1. In2Al3N3P2 [R3m], -3% uniaxial strain along [0001]: PET-OMAD-S (machine-learned potential) E_strained − E_unstrained 9.408 meV/atom, uniaxial tensile stress (negative in compression) -6.489 GPa